DFT results

The Zr_Al-N_i associate in AlN (charge +1, spin 1/2, about C1 symmetry, nucleus: N with 4 Al at 1.86 to 1.91 Å, 2.79 Å from the atom with the most spin) was studied in HSE, where its smallest-magnitude principal value of the ¹⁴N hyperfine tensor equals 4.68 MHz, its principal component of A(¹⁴N) with the second-largest magnitude equals 4.70 MHz, its ¹⁴N HFC tensor principal value of greatest magnitude equals 9.88 MHz and its core polarisation term of the ¹⁴N isotropic HFCC equals -1.52 MHz.
Within HSE, the C_Si-Hf_Si associate in beta-N4Si3 (charge -3, spin 1/2, about C1 symmetry, nucleus: N with 1 C at 1.42 Å and 2 Si at 1.70 to 1.72 Å, 1.42 Å from the atom with the most spin) is found to have a smallest-magnitude principal value of the ¹⁴N hyperfine tensor of 2.31 MHz, a principal component of A(¹⁴N) with the second-largest magnitude of 2.66 MHz, a ¹⁴N HFC tensor principal value of greatest magnitude of 9.36 MHz and a core polarisation term of the ¹⁴N isotropic HFCC of -1.38 MHz.
Within HSE, the Ca_Ga-Mn_Ga associate in GaN (charge 0, spin 3/2, about Cs symmetry, nucleus: N with 1 Mn at 1.77 Å, 2 Ga at 1.97 Å and 1 Ca at 2.29 Å, 1.77 Å from the atom with the most spin) is found to have a smallest-magnitude principal value of the ¹⁴N hyperfine tensor of -1.62 MHz, a principal component of A(¹⁴N) with the second-largest magnitude of -4.53 MHz, a ¹⁴N HFC tensor principal value of greatest magnitude of -8.01 MHz and a core polarisation term of the ¹⁴N isotropic HFCC of 2.05 MHz.